Calculated properties

| compound | space group | case | method | remark | static k value | experiment |
|---|---|---|---|---|---|---|
| tetragonal CdSiN$_2$ | I$\bar{4}$2d | at a pressure of 20 GPa | DFT-PBEsol | - | 9.7 | - |
| monoclinic ordered Si$_{0.75}$Ge$_{0.25}$O$_2$ | P2 | - | DFT-PBEsol | - | 12.0 | - |
| tetragonal AgZn$_2$AlS$_4$ | I$\bar{4}$2m | - | DFT-PBEsol | - | 8.9 | - |
| orthorhombic Rb$_4$I$_3$BrF$_4$ | Amm2 | - | r²SCAN+D3(BJ)-ATM | - | 8.1 | - |
| cubic ZrRhAs | F$\bar{4}$3m | - | DFT-r2SCAN | - | 21.4 | - |
| LiVF6 | Fm-3m | - | r²SCAN+D3(BJ)-ATM | - | 6.7 | - |
| orthorhombic MgSiAs$_2$ (magnesium silicon arsenide) | Pna2$_1$ | - | DFT-r2SCAN | - | 10.7 | - |
| rhombohedral MgZnSSe | R3m | at a pressure of 1.5 GPa | DFT-r2SCAN | - | 7.7 | - |
| orthorhombic Mg$_3$STe$_2$ | Imm2 | - | DFT-r2SCAN | - | 7.2 | - |
| tetragonal KGaSnS$_4$ | I$\bar{4}$ | -1.5% equibiaxial strain in (001) | DFT-PBEsol | - | 7.9 | - |
| rhombohedral ZnAlAsS | R3m | +3% equibiaxial strain in (10$\bar{1}$0) | DFT-r2SCAN | - | 10.4 | - |
| tetragonal Mg$_2$ZnSe$_2$Te | I$\bar{4}$m2 | - | DFT-PBEsol | - | 8.7 | - |
| tetragonal NaLi$_2$BrI$_2$ | I4/mmm | at a pressure of 4 GPa | AM05 | - | 9.0 | - |
| monoclinic AlGaSb$_2$O$_8$ | P2 | -0.5% equibiaxial strain in (001) | DFT-PBEsol | - | 12.5 | - |
| K3CdH5 | I4/mcm | - | DFT-PBEsol | - | 9.1 | - |
| monoclinic Na$_2$ZrO$_3$ (sodium zirconate) | C2/c | in the Na$_2$TiO$_3$ lattice | r²SCAN+D3(BJ) | - | 6.1 | - |
| SrAcAlO4 | I4mm | - | DFT-PBEsol | - | 19.1 | - |
| triclinic ZnGa$_2$S$_2$Te$_2$ | P1 | - | DFT-r2SCAN | - | 10.5 | - |
| tetragonal RbNaCd$_2$P$_2$ | P4mm | - | DFT-r2SCAN | doubtful | 18.1 | - |
| zincblende magnesium sulfide | - | - | DFT-r2SCAN | - | 6.2 | MgS (rock salt, Fm-3m): static permittivity = 11 |
| tetragonal Ag$_6$TaNbS$_8$ | P$\bar{4}$m2 | - | r²SCAN+D3(BJ) | - | 5.1 | - |
| tetragonal SrCu$_2$S$_2$ | I4/mmm | - | DFT-PBEsol | doubtful | 24.1 | - |
| Li2O | Pnma | - | r²SCAN+D3(BJ)-ATM | - | 12.5 | Li2O (Fm-3m): static permittivity = 6 (at 7-15 GHz, before irradiation, microwave cavity perturbation) |
| rhombohedral ScGaZnO$_4$ | R3m | +0.75% equibiaxial strain in (0001) | DFT-PBEsol | - | 16.5 | - |